DFT results

[DFT-PBEsol] PdPtSbPb (P3m1): E_f = -0.35 eV per atom
[PBE+rVV10L] cubic Pb2ScNbO6 (Fm-3m) (remark: doubtful: it includes the strain energy of another functional's geometry): E_f = -2.37 eV per atom
[SevenNet-l3i5 (machine-learned potential)] MgCO3 (Pnma): E_f = -2.02 eV per atom; vs experiment: MgCO3 (R-3c): formation enthalpy = -1095.8 kJ/mol (298 K)
[PET-OMAD-S (machine-learned potential)] ordered Sn₀.₂₅Ge₀.₃₇₅Si₀.₃₇₅ (No. 160): E_f = 0.09 eV per atom
[DFT (LDA)] Ga₂AlBAs₄ (No. 160): E_f = -0.15 eV per atom
[DFT-PBE] NbW3CN3 (P3m1): E_f = -0.49 eV per atom
[SevenNet-l3i5 (machine-learned potential)] PtCdPb (No. 215): E_f = -0.21 eV per atom
[MACE-MPA-0 (machine-learned potential)] Ag₆Al₅InO₁₂ (No. 162): E_f = -1.92 eV per atom
[DFT-PBE] Ba₂ZrTiO₆ (No. 225): E_f = -3.18 eV per atom
[BLYP] ordered In₀.₅Ga₀.₅N (No. 156), P3m1 atomic arrangement with 12% mixed pairs (remark: doubtful: it includes the strain energy of another functional's geometry): E_f = -0.13 eV per atom
[PET-OMat-S+D3(BJ) (machine-learned potential)] BiSbTe₃ (No. 8): E_f = -0.18 eV per atom
[PBE+D3(BJ)] TaSnTe₄ (No. 156): E_f = -0.14 eV per atom
[revPBE] ScGaN₂O₈ (No. 81): E_f = -0.73 eV per atom
[DFT-PBEsol] Sc3InN4 (C2/m): E_f = -1.47 eV per atom
[DFT-r2SCAN] La2CdGa (Amm2) (remark: doubtful: it includes the strain energy of another functional's geometry): E_f = -0.45 eV per atom
[DFT-r2SCAN] ordered W₀.₅Mo₀.₅Se₂ (No. 156) (remark: doubtful: it includes the strain energy of another functional's geometry): E_f = -0.40 eV per atom